First-principles data

With HSE06 hybrid DFT, we obtain for Sr_{Ga} in ordered Ga₀.₂₅Al₀.₇₅P (#215) (chemically ordered alloy, elemental reservoirs (Δμi = 0 for all species)) (remark: not checked against measurements) an E_form (EF at midgap) of 1.44 eV, a stable charge state q at midgap EF of -1 e, a defect formation energy of the +1 charge state for EF at the valence band edge of 1.82 eV, a defect formation energy of the 0 charge state for EF at the valence band edge of 1.94 eV and a defect formation energy of the -1 charge state for EF at the valence band edge of 2.59 eV.

Calculations on the Sc_{Hf}–Nb_{Hf} complex in monoclinic HfO₂ (charge +1, spin 1/2, about C1 symmetry, nucleus: O with 2 Hf at 2.04 Å and 1 Sc at 2.13 Å, 2.71 Å from the atom with the most spin) with HSE06 hybrid DFT yield a ¹⁷O isotropic hyperfine coupling constant of -7.05 MHz, a ¹⁷O anisotropic HFCC A_aniso (A∥ = A_iso + 2A_aniso) of -8.17 MHz, a CQ(¹⁷O) of 0.99 MHz, an EFG asymmetry (Vxx − Vyy)/Vzz of 0.50, a local spin population from Voronoi analysis of 0.046 electrons and an integrated s spin density inside the atomic PAW sphere of 0.001 electrons.

With HSE06 hybrid DFT, we obtain for a C vacancy near the interface of nitrided SiO2 on the polar faces of 4H-SiC (5.8 Å into the 4H-SiC from interface 2, the C face, (000-1), of 4H-SiC against nitrided SiO2, at a site bonded to 4 Si) (remark: one site in one model) an integrated spin density in charge state +1 of 1 μ_B, a shortest Si···Si separation across the vacancy, charge state +1 of 2.94 Å and a largest Hirshfeld atomic magnetic moment, on Si, in charge state +1 of 0.19 μ_B.

With r2SCAN meta-GGA, we obtain for F_{O} in corundum (Al₂O₃) (net magnetization 0 μB (q = +1), 1 μB (q = 0)) (remark: one charge is never the lowest (negative U); one charge would lose its carrier to a band; from an extrapolated curve; such values missed their lab check) a Franck–Condon relaxation energy in charge state 0 after a vertical transition from charge state +1 of 2.08 eV and a S (q = 0, from the q = +1 geometry) of 40.

Calculations on an ordered monolayer of the silanetriol C11H27NO3Si (O-H* + R-Si(OH)3 → O-Si(OH)2R* + H2O, R = 11-aminoundecyl) on 4H-SiC(0001), with one OH on each top Si atom with r2SCAN+rVV10 on rev-vdW-DF2 geometries (remark: this kind of calculation missed its lab check; on the hexagonally stacked one of this polytype's two terraces; the silanes aren't cross-linked) yield a packing density with the lowest energy per molecule among 3.49, 4.07 and 4.88 of 4.07 molecules/nm².

Calculations on the band of the Ti-N stretch of N bonded to Mo and five Ti (one mode per cell) at the reacting site after the step MoO2Cl2 → MoO2Cl* + Cl* on clean TiN(100) slab (simulation cell of 1.2 nm²) with r2SCAN+rVV10 (remark: such values missed their lab check in r2SCAN+rVV10; the product may have lower forms) yield a harmonic frequency of 448 1/cm.

Calculations on the reaction SiHF* → SiF* + H* on Si-terminated ZrSi2(021) (axes c < a < b) with harmonic transition-state theory on RPBE//rev-vdW-DF2 (remark: the barrier may be too low, as DFT didn't follow the whole path) yield a log10(k1/s⁻¹), forward step, T = 200 °C of 11.2, a log10(k1/s⁻¹), forward step, T = 300 °C of 11.4, a log10(k1/s⁻¹), forward step, T = 400 °C of 11.6 and a log10 kb (s⁻¹ per site, unit coverages) at 300 °C of 6.4.

With r2SCAN molecular dynamics, we obtain for the recoil ejection of F from the surface of reconstructed a-InGaZnO₄ surface with OH, further modified with 5.2 HF per nm² (6.383 eV F recoil perpendicular to and away from the surface, site 0.69 Å below the outermost atom, 1 F–Zn surface bond, cell area 1.16 nm², 0 K, one run) (remark: the fragment may still share charge with the slab where its flight was stopped; a learned potential made the glass) a F_restoring on F at t = 6.78 fs of 1.35 eV/Å, a F_restoring on F at t = 13.95 fs of 1.39 eV/Å, a F_restoring on F at t = 20.32 fs of 1.22 eV/Å, a F_restoring on F at t = 28.45 fs of 1.41 eV/Å, a F_restoring on F at t = 37.25 fs of 1.46 eV/Å and a F_restoring on F at t = 46.25 fs of 1.07 eV/Å.